Calculated properties

We ran r2SCAN on La5RuPb3 in P63/mcm and found that its interband contribution to ε_2 at 0.5 eV is 59, its interband contribution to ε_2 at 0.75 eV is 36, its interband contribution to ε_2 at 1 eV is 25, its interband contribution to ε_2 at 1.25 eV is 24, its interband contribution to ε_2 at 1.5 eV is 20 and its interband contribution to ε_2 at 2 eV is 19.
When Cu4AuSn in F-43m is calculated with r2SCAN, the nearest-neighbour Cu–Cu distance is 2.46 Å, the Cu–Au nearest-neighbor distance is 2.89 Å and the Cu–Sn nearest-neighbor distance is 2.89 Å.
We ran r2SCAN+rVV10 on Pb4Sb6S13 in C2/m and found that its conduction-band mass along the layers is 0.32 mₑ, its n-type DOS effective mass is 0.60 mₑ, its effective density of states in the conduction band at 300 K is 1.2e+19 cm^-3, its E_CB2 − E_CB1 is 0.05 eV, its effective hole mass is 1.1 mₑ and its m_h* (∥ layers) is 0.77 mₑ.
We ran r2SCAN+rVV10 on C10H20MoN2O2 in P-1 and found that its H–C nearest-neighbor distance is 1.08 Å, its C–O nearest-neighbor distance is 1.27 Å, its N–C nearest-neighbor distance is 1.34 Å and its nearest-neighbour Mo–Mo distance is 2.06 Å.
When ScNbRh6 in P-6m2 is calculated with r2SCAN, the formation energy per atom is -0.59 eV atom⁻¹.
We ran r2SCAN on Sr2PdZn2 in Amm2 and found that its interband contribution to ε_2 at 3 eV is 6.7 and its interband contribution to ε_2 at 5 eV is 3.5.
We ran r2SCAN shifted to the HSE06 gap on Bi3O4Cl in P4/mmm and found that its calculated blueshift of the absorption onset from the bandgap is 1.20 eV, its absorption threshold for vertical transitions at α = 10 μm⁻¹ is 4.17 eV, its 589 nm absorption coefficient due to k-conserving transitions is 0.00 per μm and its maximum theoretical PV efficiency for a 0.5-micrometer-thick absorber (direct absorption only) is 3.0 %.
We ran r2SCAN on Nb6V3Ni3C2 in Imm2 and found that its Nb–C nearest-neighbor distance is 2.15 Å, its V–Ni nearest-neighbor distance is 2.38 Å and its nearest-neighbour V–V distance is 2.53 Å.
When BaHgSnSe4 in Ama2 is calculated with r2SCAN+rVV10, the Sn–Se nearest-neighbor distance is 2.49 Å, the Hg–Se nearest-neighbor distance is 2.56 Å and the Ba–Se nearest-neighbor distance is 3.33 Å.
When Sr6Ag5Zn in Cmmm is calculated with r2SCAN, the single-crystal elastic constant C11 is 53.0 GPa, the single-crystal elastic constant C12 is 17.6 GPa, the single-crystal elastic constant C13 is 21.8 GPa, the single-crystal elastic constant C22 is 53.3 GPa, the single-crystal elastic constant C23 is 21.6 GPa and the single-crystal elastic constant C33 is 49.6 GPa.
We ran r2SCAN on Nb2CoRh in P4/mmm and found that its Nb–Co nearest-neighbor distance is 2.67 Å and its Nb–Rh nearest-neighbor distance is 2.79 Å.
We ran r2SCAN on CaFe2Si2 in I4/mmm and found that its calculated E_gap is 0.00 eV.
When In3AsS3 in Cm is calculated with r2SCAN+rVV10, the K/G is 2.12, the longitudinal wave velocity is 3.42 km/s, the transverse sound velocity is 1.84 km/s, the Debye sound velocity v_D is 2.06 km/s, the Debye temperature (Θ_D) is 203 K and the minimum lattice thermal conductivity is 0.44 W/mK.
When Pt3Si4 in C2/m is calculated with r2SCAN, the interband contribution to ε_2 at 0.5 eV is 40, the interband contribution to ε_2 at 0.75 eV is 39, the interband contribution to ε_2 at 1 eV is 20, the interband contribution to ε_2 at 1.25 eV is 13, the interband contribution to ε_2 at 1.5 eV is 12 and the interband contribution to ε_2 at 2 eV is 12.
When SrPuRuO6 in P-31c is calculated with HSE06, the calculated smallest direct gap is 2.42 eV.
When YSc2ZrSb2 in I4mm is calculated with r2SCAN, the lightness in the CIE L*a*b* color space is 69, the color coordinate a* is 4, the CIELAB b* is -1 and the CIE 1976 a,b chroma is 4.